Calculated properties

With GGA-PBE, we obtain for rhombohedral ScGaIn₂O₆ (space group R3) (remark: doubtful: it includes the strain energy of another functional's geometry) a ΔE_mix vs. R3c ScInO₃ and R3c GaInO₃ of 2.716 meV/atom.